Simulation summary

r2SCAN molecular dynamics predicts that the recoil ejection of HfCl from the surface of hydroxylated monoclinic HfO2(001), with 7.6 bridging OH per nm², then modified (OH replaced by Cl: 5.7 per nm²) (outward-normal kick to the whole HfCl group incl. shared ligands, 4 Hf-O, 1 Hf-Cl and 1 Cl-Hf bonds to the surface, Hf 2.52 Å below the highest atom, 1.06 nm² cell, 0 K) (remark: not checked against measurements; may be off, as the trajectory didn't conserve energy well; it passes close to another atom; the threshold for a recoil of one of its atoms alone could be quite different) has a threshold recoil energy at which the Hf leaves as HfCl2O of 13.4 eV.

r2SCAN molecular dynamics gives the recoil ejection of Al from the surface of clean Al(110) surface after addition of 2.2 O/nm² (kick along the outward normal to Al, 6 Al-Al and 2 Al-O bonds to the surface, 1.29 Å below the highest atom, 0.90 nm² cell at 0 K) (remark: this method missed its lab check on differences between elements' cohesive energies; it probably has to squeeze past another atom) a threshold recoil energy of 8.29 eV and a threshold recoil energy as a multiple of the removal energy without relaxation of 1.54.

r2SCAN molecular dynamics gives the recoil ejection of Ti from the surface of TiN(100), N→O substituted (2.8 nm⁻²), from the bare surface (kick along the outward normal to Ti, 3 Ti-N and 2 Ti-O bonds to the surface, 0.22 Å below the highest atom, 0.71 nm² cell at 0 K) (remark: not checked against measurements; the free atom's calculated spin isn't the real one's) a threshold recoil energy of 8.01 eV and a threshold recoil energy as a multiple of the removal energy without relaxation of 0.98.

r2SCAN molecular dynamics gives the recoil ejection of F from the surface of fluorinated anatase TiO2(101), with 5.2 terminal F and 5.2 bridging F per nm² (1.16 nm² slab at 0 K, outermost F launched along the outward normal, 1 bond to substrate Ti) (remark: not checked against measurements) a threshold recoil energy of 6.14 eV and a threshold recoil energy as a multiple of the removal energy without relaxation of 1.11.

r2SCAN molecular dynamics predicts that the recoil ejection of OH from the surface of hydroxylated (001) surface of monoclinic ZrO2 with 7.5 bridging OH per nm² (T = 0 K, supercell area 1.07 nm², outward normal recoil of the whole OH species, with its O atom 0.48 Å deeper than the topmost atom and 2 O–Zr bonds to the surface) (remark: not checked against measurements; the threshold for a recoil of one of its atoms alone could be quite different) has a threshold recoil energy of 7.15 eV and a threshold recoil energy as a multiple of the removal energy without relaxation of 1.23.

r2SCAN molecular dynamics predicts that the recoil ejection of O from the surface of amorphous Al2O3 bearing F, in a rearranged configuration (O recoil perpendicular to and away from the surface, site 1.41 Å below the outermost atom, 3 O–Al surface bonds, cell area 1.11 nm², 0 K) (remark: not checked against measurements; a learned potential made the glass) has a threshold recoil energy of 12.4 eV and a threshold recoil energy as a multiple of the removal energy without relaxation of 1.24.